a 4-atom Co cluster on β-Si3N4(10-10) with 4.5 NH2 and 4.5 NH per nm², unreacted with the surface | r2SCAN+rVV10 (remark: this method missed its lab check; may include a change of the surface itself; an atom lies within the surface; the flat form isn't level) | ΔE(upright or heaped − flat-lying) -0.16 eV
Ag(111)-supported Sb6 cluster, before reaction with the surface | RPBE (remark: the same calculation in r2SCAN+rVV10 missed its lab check; a larger cell may hold a lower, longer shape) | ΔE(upright or heaped − flat-lying) 0.66 eV
a 4-atom Al cluster on bare TiC(100), unreacted with the surface | RPBE (remark: the same calculation in r2SCAN+rVV10 missed its lab check) | ΔE(upright or heaped − flat-lying) 1.31 eV
a 5-atom Zn cluster on 4H-SiC(0001), with one H on each top Si atom, unreacted with the surface | rev-vdW-DF2 (remark: the same calculation in r2SCAN+rVV10 missed its lab check; a larger cell may hold a lower, longer shape) | ΔE(upright or heaped − flat-lying) -0.19 eV
Au_5 on clean RuAl(110), before reaction with the surface | r2SCAN+rVV10 (remark: this method missed its lab check; the program warned about an electronic state; the slab's magnetism may be an artefact) | ΔE(upright or heaped − flat-lying) 0.39 eV
cluster of 4 bismuth atoms on the molybdenum (110) surface with half a monolayer of oxygen ordered (2×1) in threefold hollow sites, before reaction with the surface | RPBE (remark: the same calculation in r2SCAN+rVV10 missed its lab check; a larger cell may hold a lower, longer shape; the flat form isn't level) | ΔE(upright or heaped − flat-lying) 0.29 eV
Al(111)-supported Zn6 cluster, before reaction with the surface | r2SCAN+rVV10 (remark: this method missed its lab check; a larger cell may hold a lower, longer shape) | ΔE(upright or heaped − flat-lying) 0.18 eV
Mn4 on θ-TaN(0001) terminated by a full NH layer in place of the next N, before reaction with the surface | DFT (PBEsol) (remark: the same calculation in r2SCAN+rVV10 missed its lab check; rests on an intact structure that is metastable against reacting with the surface; an idealized termination) | ΔE(upright or heaped − flat-lying) -0.49 eV
a 3-atom Mg cluster on bare Si(100), with buckled dimers (p(2×2)), unreacted with the surface | r2SCAN+rVV10 (remark: this method missed its lab check; the heaped form may be barely stable, or a saddle) | ΔE(upright or heaped − flat-lying) 1.46 eV
supported Ir_5 cluster on bare m-ZrO₂(1̄11), before reaction with the surface | r2SCAN+rVV10 (remark: this method missed its lab check; the flat form isn't level) | ΔE(upright or heaped − flat-lying) -0.54 eV
Ir(111)-supported Zn6 cluster, before reaction with the surface | RPBE (remark: the same calculation in r2SCAN+rVV10 missed its lab check) | ΔE(upright or heaped − flat-lying) 0.63 eV
a 6-atom Sn cluster on bare GaAs(110), unreacted with the surface | r2SCAN+rVV10 (remark: this method missed its lab check; the flat form isn't level) | ΔE(upright or heaped − flat-lying) 0.21 eV
a 4-atom Sn cluster on monolayer h-BN, unreacted with the surface | r2SCAN+rVV10 (remark: this method missed its lab check) | ΔE(upright or heaped − flat-lying) 0.39 eV
Ti(0001)-supported Mn4 cluster, before reaction with the surface | r2SCAN+rVV10 (remark: this method missed its lab check; rests on an intact structure that is metastable against reacting with the surface; the slab's magnetism may be an artefact; its magnetic state differs between methods) | ΔE(upright or heaped − flat-lying) 1.22 eV
Bi_3 on clean MgO(100), before reaction with the surface | r2SCAN+rVV10 (remark: this method missed its lab check; the heaped form may be barely stable, or a saddle; the flat form isn't level) | ΔE(upright or heaped − flat-lying) 0.48 eV
a 2-atom Zn cluster on TiN(111), with a full layer of O in the places of the next N, unreacted with the surface | r2SCAN+rVV10 (remark: this method missed its lab check; an idealized termination) | ΔE(upright or heaped − flat-lying) 0.29 eV
In_5 on clean InP(110), before reaction with the surface | r2SCAN+rVV10 (remark: this method missed its lab check; the flat form isn't level) | ΔE(upright or heaped − flat-lying) 0.62 eV
2-atom Re nanocluster on the clean (101̄0) face of wurtzite-type ZnO, before reaction with the surface | HSE06+D3(BJ)//r2SCAN+rVV10 (remark: the same calculation in r2SCAN+rVV10 missed its lab check; rests on an intact structure that is metastable against reacting with the surface) | ΔE(upright or heaped − flat-lying) 1.05 eV
Ag_6 on clean RuO₂(110), before reaction with the surface | RPBE (remark: the same calculation in r2SCAN+rVV10 missed its lab check; the slab's magnetism may be an artefact) | ΔE(upright or heaped − flat-lying) -0.40 eV
a 6-atom In cluster on Rh(111), unreacted with the surface | DFT (PBEsol) (remark: the same calculation in r2SCAN+rVV10 missed its lab check; a larger cell may hold a lower, longer shape) | ΔE(upright or heaped − flat-lying) 1.16 eV
cluster of 3 tin atoms on the tungsten (110) surface with half a monolayer of oxygen ordered (2×1) in threefold hollow sites, before reaction with the surface | r2SCAN+rVV10 (remark: this method missed its lab check) | ΔE(upright or heaped − flat-lying) 0.86 eV
a 5-atom Mg cluster on Ta(110), unreacted with the surface | RPBE (remark: the same calculation in r2SCAN+rVV10 missed its lab check) | ΔE(upright or heaped − flat-lying) 0.79 eV
Ti_4 cluster on monolayer MoTe₂, before reaction with the surface | rev-vdW-DF2 (remark: the same calculation in r2SCAN+rVV10 missed its lab check; rests on an intact structure that is metastable against reacting with the surface) | ΔE(upright or heaped − flat-lying) -0.32 eV
Bi_4 cluster on monolayer MoSe₂, before reaction with the surface | rev-vdW-DF2 (remark: the same calculation in r2SCAN+rVV10 missed its lab check; the flat form isn't level) | ΔE(upright or heaped − flat-lying) -1.61 eV